Calculated properties

rVV10 gives RhAu4 in Immm, #71 a near-Fermi-level density of states (DOS, window half-width ≈ 0.2 eV) of 0.829 states/eV per atom.

PBEsol gives CoRuHf3Si4 in Cm, #8 a near-Fermi-level density of states (DOS, window half-width ≈ 0.2 eV) of 0.540 states/eV per atom.

vdW-DF-cx predicts that delafossite PdCoO2 has a near-Fermi-level density of states (DOS, window half-width ≈ 0.2 eV) of 0.213 states/eV per atom and an average Fermi velocity of 4.114 10⁵ m/s.

r2SCAN predicts that In3AsSb2 in Cm, #8 (under uniaxial strain of +1.6% in the [010] direction) has a near-Fermi-level density of states (DOS, window half-width ≈ 0.2 eV) of 0.377 states/eV per atom.

PBEsol gives CaPt2ZnGe in P4/nmm, #129 (keeping the CaPt2ZnSi lattice) a near-Fermi-level density of states (DOS, window half-width ≈ 0.2 eV) of 0.485 states/eV per atom, an elastic stiffness c11 of 149.5 GPa, an elastic stiffness c12 of 96.86 GPa, an elastic stiffness c13 of 141.1 GPa, an elastic stiffness c33 of 218.2 GPa and an elastic stiffness c44 of 39.01 GPa.

BEEF-vdW gives Co2Fe2Ni3 in Cm, #8 (keeping the Co2Pd2Ni3 lattice) a near-Fermi-level density of states (DOS, window half-width ≈ 0.2 eV) of 1.161 states/eV per atom, a spin polarization around the Fermi energy of -72.57 % and a highest spin magnetic moment among all atomic sites of 2.797 μ_B.

HSE06 gives GeC in P-4m2, #115 (keeping the SiC lattice) a near-Fermi-level density of states (DOS, window half-width ≈ 0.2 eV) of 0.205 states/eV per atom.

vdW-DF-C09 predicts that NbWAl6 in C2/m has a near-Fermi-level density of states (DOS, window half-width ≈ 0.2 eV) of 0.429 states/eV per atom.

LDA gives Ru2BiO6 in P-31m, #162 (remark: doubtful: the average over energy may be far from the value at the Fermi level itself, and can even change the other way) a near-Fermi-level density of states (DOS, window half-width ≈ 0.2 eV) of 0.803 states/eV per atom.

r2SCAN gives Ag4NiIn3 in P2/m, #10 a near-Fermi-level density of states (DOS, window half-width ≈ 0.2 eV) of 0.317 states/eV per atom.

WC gives Pt2Co5Ni3 in P3m1 a near-Fermi-level density of states (DOS, window half-width ≈ 0.2 eV) of 1.083 states/eV per atom, a spin polarization around the Fermi energy of -69.49 % and a highest spin magnetic moment among all atomic sites of 1.862 μ_B.

r2SCAN+D3(BJ) predicts that Nb5Te2 in I4/mmm, #139 (under biaxial strain of +1% in the (001) plane) has a near-Fermi-level density of states (DOS, window half-width ≈ 0.2 eV) of 0.795 states/eV per atom and an average in-plane stress (tensile positive) of 2.543 GPa.